[r2SCAN+SOC] La4InGa2 (10-11) surface (R-3m), 13.4 Å thin film: surface energy = 0.9 J m-2
[MACE-MPA-0 (machine-learned potential)] Y2NiGe3 (P6/mmm), Pt-for-Ni substitution, 1-in-4 replacement: substitutional energy = -0.7 eV
[HSE06+D3(BJ)] TaSn4S7Se3 (P3m1), In-for-Sn substitution (site 3 of 4), 1-in-12 replacement: substitutional energy = 0.5 eV
[r2SCAN+rVV10] YCo2Ge2 (I4/mmm): ΔHf = -0.6 eV/atom
[rVV10] NbSeBr3 (P2/c): calculated largest eigenvalue gap in the neighborhood of the Fermi level = 0.607 eV, calculated HOMO-LUMO energy gap ΔEHL = 0.607 eV
[r2SCAN+rVV10] GaAl4P2As3 (I-4m2) (remark: doubtful: it includes the strain energy of another functional's geometry): ΔHf = -0.6 eV/atom
[r2SCAN+rVV10] MAX-phase V2GaC, Sb-for-Ga substitution, 1-in-8 replacement: substitutional energy = 0.9 eV
[PET-OMat-S (machine-learned potential)] Cs3Rb2CuBiSb (R3m): G_VRH = 6.03 GPa, isotropic Young's modulus in the Voigt–Reuss–Hill (VRH) scheme = 15.55 GPa, highest zone-center phonon frequency of the computed cell = 197.9 cm^-1, alloy formation enthalpy from the R-3m parent compounds Cs3Rb2CuSb2 and Cs3Rb2CuBi2 = 0.497 meV per atom, VRH Poisson's ratio = 0.289, longitudinal sound velocity vl (polycrystalline) = 2.133 km/s